the reaction Rh(C2H5)(CO)2* → Rh(CO)2* + C2H5* on Al/Rh-terminated RhAl(110) / harmonic transition-state theory on r2SCAN+rVV10//rev-vdW-DF2 (remark: the same calculation in rev-vdW-DF2 missed its lab check on barriers) / base-10 logarithm of the forward reaction rate constant in s⁻¹ at 200 °C: 6.3 / base-10 logarithm of the forward reaction rate constant in s⁻¹ at 300 °C: 7.5 / base-10 logarithm of the forward reaction rate constant in s⁻¹ at 400 °C: 8.3 / log10 of the site-normalized backward rate constant in s⁻¹ at unit coverages, 300 °C: 4.7
gas-phase reaction Si(OMe)3(OiPr) → Si(OMe)2(OiPr) + OMe / PBE0-D3(BJ) (remark: not checked against measurements) / bond dissociation enthalpy at 298 K: 487.5 kJ mol⁻¹ / reaction entropy at a temperature of 298 K and a pressure of 1 bar: 184 J/(mol K)
a-Si4O5N2, reaction Si-O + NH3 → Si-NH2 + H-O of one molecule with one Si-O bond, scission of a representative 1.61 Å bond, with 3 O and 1 N around the attacked silicon and 2 Si subtending 131° at the leaving oxygen / r2SCAN+rVV10 (remark: a learned potential made the glass) / theoretical Γ-point band gap of the cell before the molecule is introduced: 4.25 eV / theoretical HOMO–LUMO gap of the reactant-complex cell at Γ: 4.22 eV
gas-phase reaction Si(CH3)3(N(CH3)2) + SiCl(OSiH3)3 → SiCl(CH3)3 + Si(OSiH3)3(N(CH3)2), second reactant: a molecular model of a chloride; surface modeled: silica / transition-state theory with Eckart tunneling on PW6B95-D3(BJ)//ωB97X-D3(BJ) (remark: not checked against measurements; part of the path wasn't followed, so the barrier may be higher) / log₁₀ of the rate coefficient in cm³ molecule⁻¹ s⁻¹ at 100 °C in the high-pressure limit: -31.3 / log₁₀ of the rate coefficient in cm³ molecule⁻¹ s⁻¹ at 200 °C in the high-pressure limit: -28.7 / log₁₀ of the rate coefficient in cm³ molecule⁻¹ s⁻¹ at 300 °C in the high-pressure limit: -26.9 / log₁₀ of the rate coefficient in cm³ molecule⁻¹ s⁻¹ at 400 °C in the high-pressure limit: -25.7
gaseous RuBr / r2SCAN-D4//PBE0-D3(BJ) (remark: spin-orbit coupling is treated only roughly) / ΔE(BS doublet − quartet): 60.4 kJ mol⁻¹
Si₂Ge≡Si• centre near the HfO2/SiO2/Si0.5Ge0.5(001) interface, Si0.5Ge0.5 pseudomorphically strained to Si, 0.6 Å into the Si0.5Ge0.5 from interface 4, the lower (001) face of Si0.5Ge0.5 against SiO2, total charge 0, reaction: Si• + H2 → Si-H + H / r2SCAN + transition-state theory with a kT/h prefactor (remark: one path at one site in one model; the released atom ends up bonded, not free; the products have a lower arrangement; the same calculation in HSE06 missed its lab check) / log10 of the ZPE-corrected reverse rate constant in s⁻¹ at 125 °C: 5.1 / log10 of the ZPE-corrected reverse rate constant in s⁻¹ at 400 °C: 8.5
the reaction Ti(CH3)2* + H* → Ti(CH3)* + CH4* on Si-terminated C54-TiSi2(111) / rev-vdW-DF2 (remark: this method missed its lab check; a lower path, on which other bonds change too, may exist) / activation barrier with respect to the separately adsorbed reactants: 0.86 eV
ZnO (space group P63mc) with 2.08% Sb occupancy of the Zn sites (8.8×10²⁰ Sb atoms per cm³), ordered neutral dopants, r2SCAN lattice parameters of the pristine host, site symmetry 3m, spin-orbit coupling neglected / DFT (r2SCAN) (remark: not checked against measurements; another form is close in energy, and other methods may prefer it) / impurity scattering potential for electrons (rms matrix element times cell volume) at q = 0.60 Å⁻¹ and 1.05 eV from the conduction band edge: 100 eV Å³
ionizing collision of an electron with a free MoFCl5 molecule producing MoCl5 + F⁺ + 2e / B2GP-PLYP-D3(BJ)//ωB97X-D3(BJ) (remark: not checked against measurements) / thermodynamic threshold energy at 0 K: 20.36 eV
interstitial nitrogen in an a-SiO2 stack contacted on both sides by TaN(001) electrodes, with an O excess of 4.0 nm⁻², at interface 1, 2.0 Å away from the last atomic plane of the electrode, 8.0×10¹³ cm⁻² / hybrid DFT (HSE06) (remark: one site in one model; includes a wider rearrangement of the stack; not checked against measurements) / E_f at the electrode's EF (N2 molecule reference): -0.03 eV
m-HfO2, As at the Hf position, total magnetic moment 1 μB for q = -2 and 0 μB for q = -3 / hybrid DFT (HSE06) (remark: one charge is never the lowest (negative U); the same atoms are lower as another defect; such energies were too low in their lab check) / vertical optical transition energy for electron ionization at q = -3: 1.86 eV
CH3N(CH2)CH3* → CH3N(CH)CH3* + H* on Ir(111) / rev-vdW-DF2 / length of the breaking C-H bond in the transition state: 1.45 angstrom / transition-state imaginary-mode wavenumber with immobile slab atoms, sign dropped: 733 cm-1 / net Bader charge on the adsorbate in the activated complex: -0.02 e / ΔE_ZPE‡ for the forward reaction: -0.16 eV
aqueous cleavage of the Sb-O bond of Sb(OH)2-OSb(OH)2 (a cluster model of the native oxide of a III-V compound of Sb) by HF2⁻, microsolvated by 3 extra waters, 1 mol/L etchant, associative route / LC-ωPBE-D3(BJ)/SMD//B3LYP-D4 (remark: this method missed its lab check; no saddle was found, so a constrained structure stands in for it) / TS3 free energy vs. free reactants (Sb-O bond rupture, 25 °C): 21.8 kJ mol⁻¹
zinc oxide ZnO, vacant Zn site neighboring Cu at the Zn position, charge -1, spin 1, about Cs symmetry, nucleus: O with 1 Cu at 1.93 Å and 3 Zn at 1.96 to 2.00 Å, 1.93 Å from the atom with the most spin / hybrid DFT (HSE06) / ¹⁷O isotropic hyperfine coupling constant: -6.53 MHz / electron–nuclear dipolar coupling constant T for ¹⁷O (A∥ = A_iso + 2T): 3.84 MHz / ¹⁷O quadrupolar coupling constant CQ: 0.76 MHz / quadrupolar asymmetry parameter ηQ: 0.72 / Voronoi spin population of the atom: 0.084 electrons / s contribution to the site's PAW-sphere spin magnetisation: 0.002 electrons
Si(100)-(2×1):H with H–Si–Si–H dimers, Cl atom (bonded to Si of the surface) of reacted SnCl4 (split into Cl3Sn (on Si) and Cl (on Si)), adsorption density 0.85 nm⁻² / PBEsol ΔSCF on r2SCAN+rVV10 geometries (remark: its lab check passed, but had no case like this; other products may be lower) / Cl 2p3/2 binding energy (referenced to the vacuum level of the adsorbate-free surface, calibrated to one measured line): 203.77 eV
gas-phase reaction V(NtBu)Et3 → V(NtBu)Et2 + Et / ωB97M-V//PBE0-D3(BJ) / bond dissociation enthalpy at 298 K: 204.7 kJ mol⁻¹ / Gibbs free energy of reaction at 298 K and 1 bar: 152 kJ mol⁻¹ / Gibbs free energy of reaction at 500 K and 1 bar: 114 kJ mol⁻¹ / Gibbs free energy of reaction at 700 K and 1 bar: 76 kJ mol⁻¹